First-principles data

formula; space group; functional; remark; result
C₂H₆NI₂; P1̄, #2; r2SCAN + SOC; -; "valence-band spin splitting 0.00 meV; valence-band spin-splitting coefficient α 0.00 eV Å; energy separation of the spin-split conduction bands 0.00 meV; spin-splitting coefficient αCB 0.00 eV Å"
Ca₂PdCu₄Ga₃; P4̄m2, #115; r²SCAN; -; "electric field gradient Vzz at Ca 0.56 ×10²¹ V/m²; asymmetry parameter η of the Ca EFG tensor 0.08; absolute value of the nuclear quadrupole coupling constant of calcium 0.549 MHz; position of the highest-frequency peak in the calcium NQR spectrum 0.118 MHz"
Ca₃Pd₃Cu; Cmcm, #63; r²SCAN; -; "Ca 3d partial density of states at the Fermi level per eV per Ca atom 0.30; Pd 4d partial density of states at the Fermi level per eV per Pd atom 0.14; Cu 3d partial density of states at the Fermi level per eV per Cu atom 0.12"
Sr₂WN₃; C2/c, #15; r²SCAN; -; "n(W 5d) per atom summed over filled states 3.8; normalized first moment of the occupied W 5d projected density of states about EF -4.90 eV; n(N 2p) per atom summed over filled states 4.4; normalized first moment of the occupied N 2p projected density of states about EF -3.95 eV"
Nb₄Mo₃Fe; Pmmm, #47; r²SCAN; -; "minimum Nb–Fe interatomic distance 2.72 Å; minimum Nb–Mo interatomic distance 2.72 Å"
LiCa2IO6; P21/c; r²SCAN; -; "density-of-states mass of conduction electrons 0.97 m0; effective density of states for electrons at T = 300 K 2.4e+19 per cm³; gap to the next-higher conduction band 0.64 eV; hole effective mass mp* 11 m0; hole density-of-states effective mass 16 m0; valence-band effective DOS at 300 K 1.6e+21 per cm³"
CsNaPuCl₆; P3̄1c, #163; r2SCAN+rVV10; -; "K/μ 3.38; longitudinal sound velocity 2.29 km/s; transverse acoustic velocity 1.05 km/s; average acoustic velocity 1.19 km/s; Debye temperature (ΘD) 108 K; minimal lattice thermal conductivity (k_min) 0.23 W m⁻¹ K⁻¹"
Ir₂Cd₃H₁₂; P1, #1; r2SCAN shifted to the HSE06 gap; -; "direct optical absorption onset E_onset at 1 μm⁻¹ 4.36 eV; calculated absorption threshold measured from the band-gap energy 0.80 eV; direct optical absorption onset E_onset at 10 μm⁻¹ 4.84 eV; optical absorption coefficient for vertical transitions at a wavelength of 589 nm 0.00 per μm; limiting efficiency of a 0.5-micrometre-thick solar cell based on the direct absorption spectrum 0.0 %"
GaCrSnO6; P42nm; r2SCAN+U; -; magnetization M 0.11 μB per atom
C₂₂H₂₀N₂O₁₈U₂; P1̄, #2; r2SCAN+rVV10; -; "distance to the convex hull 169 meV atom⁻¹; crystal binding energy relative to isolated atoms 5.35 eV/atom; mass density 2.83 g/cm3; energy of formation including the spin-orbit interaction -0.835 eV/atom"
SrErF₅; C2/c, #15; r2SCAN shifted to the HSE06 gap; 4f levels left out; "direct optical absorption onset E_onset at 1 μm⁻¹ 9.72 eV; calculated absorption threshold measured from the band-gap energy 0.17 eV; direct optical absorption onset E_onset at 10 μm⁻¹ 10.61 eV; optical absorption coefficient for vertical transitions at a wavelength of 589 nm 0.00 per μm; limiting efficiency of a 0.5-micrometre-thick solar cell based on the direct absorption spectrum 0.0 %"
elpasolite Cs2NaScF6; Fm-3m; r²SCAN; -; "electric field gradient Vzz at Cs 0.00 ×10²¹ V/m²; electric field gradient Vzz at Na 0.00 ×10²¹ V/m²; electric field gradient Vzz at Sc 0.00 ×10²¹ V/m²; electric field gradient Vzz at F 2.94 ×10²¹ V/m²; asymmetry parameter η of the F EFG tensor 0.00"
YW₂Si₂C; P4/mmm, #123; r²SCAN; -; "ε1 at 633 nm 6.8; imaginary relative permittivity (2nk) at 633 nm 23"
Ga3AlP4; I-42m; HSE06; -; "calculated minimum direct energy gap 2.30 eV; calculated Eg^SOC 2.25 eV"
ScCoZn₁₁; C2/m, #12; r²SCAN; -; "minimum Co–Zn interatomic distance 2.48 Å; nearest-neighbour Zn–Zn distance 2.50 Å; minimum Sc–Zn interatomic distance 3.01 Å"
Mg2WPt9; P4/mmm; r²SCAN; -; "ε2^inter(0.5 eV) 54; ε2^inter(0.75 eV) 55; ε2^inter(1 eV) 51; ε2^inter(1.25 eV) 37; ε2^inter(1.5 eV) 44; ε2^inter(2 eV) 42"
LuFeH₅; Cmcm, #63; r²SCAN; -; "Bader volume averaged over Lu sites 12.9 Å3; Bader volume averaged over Fe sites 10.3 Å3; Bader volume averaged over H sites 5.6 Å3"
Sr₂Pt₃CuSi₄; P4̄m2, #115; r²SCAN; -; "ħω_p 4.69 eV; √⟨v_F²⟩ 6.08 ×10⁵ m/s; ρ0 × λ 14.2 ×10⁻¹⁶ Ω m²; ωp,min 3.07 eV; Drude plasma energy (maximum over directions) 5.31 eV; ρ × λ (best axis) 11.0 ×10⁻¹⁶ Ω m²"
URh₂Ge₂; I4/mmm, #139; r²SCAN; -; worst-axis ρ0λ 20.2 ×10⁻¹⁶ Ω m²
YV₆Sn₄Ge₂; P6/mmm, #191; r²SCAN; -; "intensity reflection coefficient at 450 nm 46 %; intensity reflection coefficient at 550 nm 50 %; intensity reflection coefficient at 633 nm 50 %; intensity reflection coefficient at 650 nm 51 %"
LaRhPtAl₅; Imm2, #44; r²SCAN; -; "DOS(EF) (with SOC) 0.32 per eV per atom; atomisation energy per atom including spin-orbit effects 4.93 eV/atom"
Ca₃BN₃; P4/mmm, #123; r²SCAN; -; "elastic stiffness C11 178 GPa; elastic stiffness C12 37.3 GPa; elastic stiffness C13 49.6 GPa; elastic stiffness C33 160 GPa; elastic stiffness C44 9.7 GPa; elastic stiffness C66 61.2 GPa"
Ba₃Ag₃In₈; Immm, #71; r²SCAN; -; "minimum Ag–In interatomic distance 2.86 Å; minimum Ba–In interatomic distance 3.56 Å"
LiTiI₄; P2/m, #10; r2SCAN + SOC; -; net spin magnetization 0.06 T